Simulation summary

| compound | space group | case | method | remark | result | experiment |
|---|---|---|---|---|---|---|
| CaPtAl<sub>2</sub> | R3m | - | PBEsol | - | bulk modulus B 70 GPa | - |
| tin(IV) selenide | R-3m | two-dimensional (2D) nanosheet, number of layers: 1 | r2SCAN+D3(BJ) | - | calculated min. direct gap 1.460 eV | bulk SnSe2 (CdI2 type, P-3m1): smallest direct gap = 1.62 eV (single crystal, 300 K, forbidden direct transitions, optical absorption edge) |
| BaMgAg | - | film with its surfaces parallel to the (001) planes, thickness t ≈ 9 Å (ordered-cell indices) | PBEsol | - | average DOS within approximately ±0.2 eV of the Fermi level 0.787 states/eV per atom | - |
| LaYRuPd | F-43m | - | MS0 | - | average DOS within approximately ±0.4 eV of the Fermi level 0.524 states/eV per atom | - |
| CaLaPdAu | - | film with its surfaces parallel to the (110) planes, ~10 Å thick, outermost Au replaced by Ag | HSE06 | - | workfunction 2.7 eV | - |
| TaNbWMo3 | P21/m | (001) surface, 8.5 Å film | r2SCAN | - | avg. NN distance r<sub>NN</sub> 2.646 Å; film thickness (nucleus to nucleus) 7.582 Å; minimum interatomic distance 2.555 Å | - |
| K2OsO2Cl4 | I4/mmm | (101) surface, 21.7 Å film | PBEsol | - | electron affinity 4.4 eV | - |
| MgLaAgSi<sub>2</sub> | I-4m2 | neutral Ag<sub>La</sub>, 25-site supercell, all Δμ = 0 relative to the elemental phases | optB88-vdW | doubtful: it includes the strain energy of another functional's geometry | defect formation energy 3.5 eV | - |
| Hf<sub>2</sub>In<sub>5</sub> | P4/mbm | (100) surface, 15.3 Å thick layer | optB86b-vdW | - | calculated electronic band gap 0.0 eV | - |
| Y3GeC | Pm-3m | - | r2SCAN | - | average DOS within approximately ±0.4 eV of the Fermi level 0.416 states/eV per atom; modulus of rigidity (Hill average) 67.15 GPa; isotropic Young's modulus in the Voigt–Reuss–Hill (VRH) scheme 160.5 GPa; elastic stiffness c11 200.8 GPa; elastic stiffness c12 31.19 GPa; elastic stiffness c44 57.41 GPa | - |
| TaV<sub>2</sub>Ru | F-43m | (110) surface, 4.3 Å thick layer | HSE06 | doubtful: it includes the strain energy of another functional's geometry | surface energy σ 2.8 J/m^2 | - |
| Zr<sub>3</sub>Si<sub>2</sub> | P4/mbm | - | r2SCAN | - | average DOS within approximately ±0.4 eV of the Fermi level 0.685 states/eV per atom | - |
| Cr2AlC | R-3m | - | HSE06 | - | average DOS within approximately ±0.2 eV of the Fermi level 0.435 states/eV per atom; spin polarization ratio near the Fermi energy 38.13 %; largest atomic spin magnetic moment 2.154 μB | - |
| Ti3N | P6322 | neutral Ar interstitial, 24-atom cell | PBEsol+DMFT | - | maximum long-time d-shell magnetic moment in the paramagnetic phase 0.132 μB; largest instantaneous d-electron local moment 1.609 μB | - |
| Cu4Hg2Si2Te3S5 | Pm | - | PBEsol | - | enthalpy of formation -0.2 eV/atom | - |
| TiSn<sub>3</sub>S<sub>2</sub>Se<sub>6</sub> | P3m1 | neutral Ti<sub>Sn</sub> (site 2 of 3), 36-site supercell | LDA | - | calculated energy separation between the highest filled and lowest empty states 0.000 eV | - |